DFT results

Q: What does DFT-LDA give for trigonal Hf₂Zr₂P (P3̄m1, No. 164)?
A: The N(E) within ~0.2 eV of EF is 0.849 states/eV per atom.